Calculated properties

Within ωB97M-V/SMD//B3LYP-D4 with no outer waters, aqueous [Ba(C2H7O7P2)(H2O)6]⁺ (dodecahedral, singlet, ligand bound by 2 phosphoryl O, protonated at alcohol O and phosphoryl O ×3; ligand, in any protonation state: 1-hydroxyethane-1,1-diphosphonate) is found to have an IAO partial charge of Ba of 1.82 e, an intrinsic atomic orbital charge on the 1-hydroxyethane-1,1-diphosphonate ligand of -0.88 e, a mean q_IAO per H₂O ligand of 0.01 e and a charge of the most positive hydrogen atom in the intrinsic atomic orbital basis of 0.446 e.